First-principles data

Formula & Space group & Case & Method & Electron affinity [eV] \\
\hline
ordered Hg$_{0.5}$Zn$_{0.5}$S & R3m & (11$\bar{2}$0) face, 4.0 Å film & PBE & 3.56 \\
ordered In$_{0.5}$Al$_{0.5}$Sb & P3m1 & (11$\bar{2}$0) face, 4.5 Å film & HSE06@PBE & 3.50 \\
As2S3 & P-1 & sheet, 1 layer & LDA & 3.43 \\
β-ThCl$_4$ & - & (110) face, 17.9 Å film & r2SCAN+rVV10 & 4.45 \\